formula  system  functional  remark  shift of the vacuum level from the unmodified surface, relative to the potential deep in the slab [eV]
initially bare amorphous InGaZnO4, after replacing 1.7 O per nm² by 2 Cl each  1.16 nm² cell  HSE06//r2SCAN+rVV10  one patch of a glass that a learned potential made  0.49